rutile TiO$_{2}$ (P4$_{2}$/mnm, #136), point defect Cu$_\text{Ti}$, charge -1, spin 1, about D2h symmetry, nucleus: Ti with 6 O at 1.92 to 2.00 Å, 3.54 Å from the atom with the most spin, mean of 4 alike
functional: HSE
remark: hardly checked against measurements for such a metal
⁴⁷Ti principal hyperfine coupling constant (smallest in magnitude): 0.05 MHz
intermediate-magnitude principal value of the ⁴⁷Ti hyperfine tensor: -0.17 MHz
⁴⁷Ti principal hyperfine coupling constant (largest in magnitude): -0.78 MHz
core-polarization (CP) term of the ⁴⁷Ti contact hyperfine interaction: 0.13 MHz